First-principles data

Q: What does r²SCAN+rVV10, with faces that a learned potential relaxed and DFT didn't give for stannite Cu2CdSiTe4 [I-42m]?
A: The 5 nm particle formation energy from slabs optimized with a machine learning potential rather than DFT is -0.092 eV atom⁻¹.

Task: estimate the r²SCAN, with faces that a learned potential relaxed and DFT didn't result for Ca3Sn2O7 [Cmc2_1].
Answer: 5 nm particle formation energy from slabs optimized with a machine learning potential rather than DFT -2.462 eV atom⁻¹

Task: estimate the r²SCAN, with faces that a learned potential relaxed and DFT didn't result for Mg2ScO3 [Immm].
Answer: 5 nm particle formation energy from slabs optimized with a machine learning potential rather than DFT -2.843 eV atom⁻¹

Task: estimate the r²SCAN+U, with faces that a learned potential relaxed and DFT didn't result for CrSiF6 [P-1].
Answer: 5 nm particle formation energy from slabs optimized with a machine learning potential rather than DFT -3.121 eV atom⁻¹

Task: estimate the r²SCAN, with faces that a learned potential relaxed and DFT didn't result for orthorhombic Y3Ge5.
Answer: 5 nm particle formation energy from slabs optimized with a machine learning potential rather than DFT -0.585 eV atom⁻¹

Q: What does r²SCAN, with faces that a learned potential relaxed and DFT didn't give for Sc5Hf5Si6 [Amm2]?
A: The 5 nm particle formation energy from slabs optimized with a machine learning potential rather than DFT is -0.470 eV atom⁻¹.

Task: estimate the r²SCAN+U, with faces that a learned potential relaxed and DFT didn't result for NiSnO3 [R-3].
Answer: 5 nm particle formation energy from slabs optimized with a machine learning potential rather than DFT -1.485 eV atom⁻¹

Task: estimate the r²SCAN+rVV10, with faces that a learned potential relaxed and DFT didn't result for InSn2S4 [P21/m].
Answer: 5 nm particle formation energy from slabs optimized with a machine learning potential rather than DFT -0.491 eV atom⁻¹

Q: What does r²SCAN, with faces that a learned potential relaxed and DFT didn't give for GeO2 [Ibam] (face: (1 1 0))?
A: The 5 nm particle formation energy from slabs optimized with a machine learning potential rather than DFT is -1.554 eV atom⁻¹.

Q: What does r²SCAN, with faces that a learned potential relaxed and DFT didn't give for AlB2-type CaGa2 (face: (0 0 1))?
A: The 5 nm particle formation energy from slabs optimized with a machine learning potential rather than DFT is -0.427 eV atom⁻¹.

Task: estimate the r²SCAN, with faces that a learned potential relaxed and DFT didn't result for Sr3SeO6 [R-3] (face: (0 0 1)).
Answer: 5 nm particle formation energy from slabs optimized with a machine learning potential rather than DFT -2.179 eV atom⁻¹

Task: estimate the r²SCAN+rVV10, with faces that a learned potential relaxed and DFT didn't result for beta′-LiZr2(PO4)3.
Answer: 5 nm particle formation energy from slabs optimized with a machine learning potential rather than DFT -2.837 eV atom⁻¹

Q: What does r²SCAN, with faces that a learned potential relaxed and DFT didn't give for half-Heusler YPdBi?
A: The 5 nm particle formation energy from slabs optimized with a machine learning potential rather than DFT is -0.800 eV atom⁻¹.

Q: What does r²SCAN, with faces that a learned potential relaxed and DFT didn't give for Ho3ScO6 [R-3]?
A: The 5 nm particle formation energy from slabs optimized with a machine learning potential rather than DFT is -3.765 eV atom⁻¹.

Q: What does r²SCAN+rVV10, with faces that a learned potential relaxed and DFT didn't give for columbite MnNb2O6?
A: The 5 nm particle formation energy from slabs optimized with a machine learning potential rather than DFT is -2.692 eV atom⁻¹.

Q: What does r²SCAN+rVV10, with faces that a learned potential relaxed and DFT didn't give for Ag2CdGeS4 [Pmn2_1]?
A: The 5 nm particle formation energy from slabs optimized with a machine learning potential rather than DFT is -0.341 eV atom⁻¹.